{"formula": "perovskite-type KTaO3", "case": "(110) film at +2% biaxial strain, space group Cmm2, pseudocubic axes a ≤ b", "xc": "PBEsol on r2SCAN+rVV10 geometries", "remark": "not checked against measurements", "mean K Born charge Z* parallel to a [e]": 1.15, "average Born effective charge of K along the b axis [e]": 1.15, "mean Z*cc(K) [e]": 1.17, "mean Ta Born charge Z* parallel to a [e]": 8.61, "average Born effective charge of Ta along the b axis [e]": 8.61, "mean Z*cc(Ta) [e]": 7.68}
{"formula": "CH3F adsorbed on Si-terminated ZrSi2(021) (axes c < a < b)", "xc": "rev-vdW-DF2", "remark": "this method missed its lab check", "E_ads (negative if bound) [eV]": -0.30, "formation energy w.r.t. CH4(g) + HF(g) + H2(g) [eV]": 0.81}
{"formula": "amorphous In-Ga-Zn oxide (In:Ga:Zn = 5:1:3)", "case": "In atom (with a share of the trapped electrons; neighbours O at 2.15, 2.18, 2.18 and 2.22 Å; nearest metal In at 2.90 Å; 1.77 Å from the defect) at an O vacancy holding one H (charge -1; as H on metal; the missing O was bonded to 4 In; nearest metals In at 1.7 Å, In at 1.8 Å, In at 2.2 Å, In at 2.4 Å and Zn at 3.2 Å)", "xc": "LAK on r2SCAN geometries", "remark": "such values missed their lab check, which had only other elements; a learned potential made the glass; it may ionize in a larger cell; metals trap two of the electrons, and in HSE06 such forms are almost never as stable as charge +1", "nuclear quadrupole interaction constant C_Q(¹¹⁵In) [MHz]": 111, "η (EFG)": 0.18}
{"formula": "a Ge dangling bond (backed by two Si and one Ge) with added F near the interface of SiO2 on relaxed Si0.75Ge0.25(001)", "case": "0.9 Å into the Si0.75Ge0.25 from interface 1", "xc": "HSE06", "remark": "one site in one model", "net spin magnetic moment in charge state 0 [μB]": 0.00, "length of the shortest bond formed by the F atom, with Ge, charge state 0 [angstrom]": 1.769, "IAO charge on the fluorine atom (q = 0) [e]": -0.54}
{"formula": "baddeleyite (zirconia)", "case": "Hf–Si defect pair (Hf_Zr–Si_Zr), charge -1, spin 1/2, about C1 symmetry, nucleus: O with 1 Si at 1.69 Å and 2 Zr at 2.15 Å, 1.69 Å from the atom with the most spin", "xc": "r2SCAN on HSE06 geometries", "remark": "in a test radical the isotropic part was over 25% off the all-electron value", "isotropic ¹⁷O hyperfine constant A_iso [MHz]": -32.2, "¹⁷O anisotropic HFCC A_aniso (A∥ = A_iso + 2A_aniso) [MHz]": -7.94}
{"formula": "homogeneous gas reaction in which RhCl3 oxidatively adds PH3 to afford RhH(PH2)Cl3", "xc": "transition-state theory with Eckart tunneling on ωB97M-V//ωB97X-D3(BJ)", "remark": "this method missed its lab check on rates; a ground state's spin is unsure; spin-contaminated; a lower saddle may exist; overstated, as the saddle lies below the reactants; may be far slower at low pressure; the pair may be trapped as a complex", "log10 of the ratio of reaction rate to collision rate at 100 °C in the high-pressure limit": -2.7, "log10 of the ratio of reaction rate to collision rate at 200 °C in the high-pressure limit": -3.0, "log10 of the ratio of reaction rate to collision rate at 300 °C in the high-pressure limit": -3.1, "log10 of the ratio of reaction rate to collision rate at 400 °C in the high-pressure limit": -3.2}
{"formula": "densified glassy SiO2", "case": "reaction Si-O + HCl → Si-Cl + H-O of one molecule with one Si-O bond, scission of a representative 1.62 Å bond, with 4 O around the attacked silicon and 2 Si subtending 137° at the leaving oxygen", "xc": "rev-vdW-DF2 on r2SCAN+rVV10 geometries", "remark": "barely checked against measurements; the glass is a bond-switching model; probably about 0.2 eV too low, to judge by coupled cluster on molecules; the highest of 2 saddles", "reaction barrier measured from the free molecule and the empty glass [eV]": 2.60, "ETS − E(lowest state of the molecule beside the bond) [eV]": 1.24}
{"formula": "Si(100)-(2×1), with one OH and one H on each dimer, and every OH on the same side of the row", "case": "C atom (in a molecule with no bond to the surface; bonded to 2 H, O and C) of intact adsorbed SiMe3(OEt), coverage 0.85 per nm²", "xc": "r2SCAN+rVV10", "remark": "the surface is metastable, as it has a lower form", "internuclear distance of the carbon-hydrogen bond [angstrom]": 1.09, "internuclear distance of the carbon-oxygen bond [angstrom]": 1.44, "bonded C–C distance [angstrom]": 1.51, "z coordinate relative to the highest non-hydrogen atom of the slab without adsorbate [angstrom]": 2.1}